Simulation summary

DFT-HSE06 predicts that Ga2Se2S (I41md) has a calculated least direct gap of 2.89 eV and a calculated band gap with spin-orbit coupling of 2.84 eV.
DFT-HSE06 predicts that B15 Bi2 K7 O30 Pb1 (R32) has a calculated least direct gap of 4.69 eV, a calculated band gap with spin-orbit coupling of 3.92 eV and a calculated least direct gap with spin-orbit coupling of 3.92 eV.
DFT-HSE06 predicts that TiVO4 (P21/c) has a calculated least direct gap of 2.30 eV.
DFT-r2SCAN gives K3 La1 O3 (Imma) a calculated least direct gap of 1.60 eV.
DFT-HSE06 predicts that Ti(AsO4)F (C2/c) has a calculated least direct gap of 4.76 eV and a calculated band gap with spin-orbit coupling of 4.56 eV.
DFT-HSE06 predicts that Cl6 In2 La1 Rb1 (R3) has a calculated least direct gap of 4.39 eV and a calculated band gap with spin-orbit coupling of 4.17 eV.
DFT-HSE06 gives Be1 Se2 Zn1 (P3m1) a calculated least direct gap of 3.37 eV, a calculated band gap with spin-orbit coupling of 3.22 eV and a calculated least direct gap with spin-orbit coupling of 3.22 eV.
DFT-r2SCAN gives Bi2MgZrO6 (R3) a calculated least direct gap of 3.67 eV and a calculated band gap with spin-orbit coupling of 3.09 eV.
DFT-HSE06 predicts that Br8 Co3 Tl2 (C2/m) has a calculated least direct gap of 3.19 eV and a calculated band gap with spin-orbit coupling of 3.03 eV.
r2SCAN+rVV10 gives Ac1 I6 K1 Li2 (R3) a calculated least direct gap of 4.24 eV and a calculated band gap with spin-orbit coupling of 3.84 eV.
DFT-r2SCAN gives Sr2CuF7 (C2/c) a calculated least direct gap of 0.96 eV.
DFT-HSE06 gives Ac1 Br1 O1 (P4/nmm) a calculated least direct gap of 5.46 eV, a calculated band gap with spin-orbit coupling of 5.24 eV and a calculated least direct gap with spin-orbit coupling of 5.24 eV.
r2SCAN+rVV10 predicts that C15H10ClFO3S (P-1) has a calculated least direct gap of 3.52 eV.
DFT-HSE06 gives K1 Na1 Se5 (Cm) a calculated least direct gap of 1.55 eV and a calculated band gap with spin-orbit coupling of 1.19 eV.
DFT-r2SCAN predicts that Cr1 S4 Tm2 (Pca2_1) (remark: 4f levels left out) has a calculated least direct gap of 0.27 eV.
DFT-HSE06 predicts that O2 V1 (P2_1/c) has a calculated least direct gap of 1.92 eV.
DFT-HSE06 predicts that Rb2WO2F4 (C2/m) has a calculated least direct gap of 4.21 eV, a calculated band gap with spin-orbit coupling of 4.18 eV and a calculated least direct gap with spin-orbit coupling of 4.19 eV.
DFT-HSE06 predicts that O6 Sb1 Tc2 (C2/c) has a calculated least direct gap of 0.62 eV.
GW (G0W0 from r2SCAN) gives Hf3GeO8 (P-43m) a calculated least direct gap of 6.61 eV, a quasiparticle weight at valence top of 0.78, a quasiparticle weight at conduction bottom of 0.83, a calculated band gap with spin-orbit coupling of 6.57 eV and a calculated least direct gap with spin-orbit coupling of 6.61 eV.
DFT-HSE06 predicts that GaSiO3 (P-31m) has a calculated least direct gap of 5.44 eV and a calculated band gap with spin-orbit coupling of 5.44 eV.
DFT-r2SCAN gives F5 Fr3 Pd1 (P4/mbm) a calculated least direct gap of 2.78 eV, a calculated band gap with spin-orbit coupling of 2.65 eV and a calculated least direct gap with spin-orbit coupling of 2.65 eV.
DFT-HSE06 predicts that Br8 Ce1 Pu2 (Cm) has a calculated least direct gap of 0.14 eV.
DFT-HSE06 gives Ba2Cu2RuO6 (C2/m) a calculated least direct gap of 0.58 eV.
DFT-HSE06 predicts that C13H8AgF3N2O3S2 (P-1) has a calculated least direct gap of 3.45 eV and a calculated band gap with spin-orbit coupling of 3.39 eV.
DFT-HSE06 predicts that Cs1 Np1 O5 Sr2 (Immm) has a calculated least direct gap of 3.32 eV.
DFT-HSE06 predicts that C13H22O2 (P21) has a calculated least direct gap of 6.06 eV and a calculated band gap with spin-orbit coupling of 6.06 eV.
r2SCAN+U predicts that Co2 Mg1 Na3 O6 (C2) has a calculated least direct gap of 1.75 eV.
DFT-HSE06 gives Rb5Br2Cl3 (C2/m) a calculated least direct gap of 5.66 eV and a calculated band gap with spin-orbit coupling of 5.58 eV.
DFT-HSE06 predicts that C20H24CuN18O8 (P-1) has a calculated least direct gap of 3.74 eV.
DFT-HSE06 gives Cs3SrGe2Cl9 (P-3m1) a calculated least direct gap of 3.28 eV and a calculated band gap with spin-orbit coupling of 3.22 eV.
DFT-HSE06 predicts that RbScVBr6 (P-31c) has a calculated least direct gap of 3.30 eV.
DFT-HSE06 gives K1 O8 V4 (C2/m) a calculated least direct gap of 1.51 eV.